At the r2SCAN level, cubic Mn2AgTe4 (space group Fd-3m) shows a V/N of 27.8 Å^3/atom.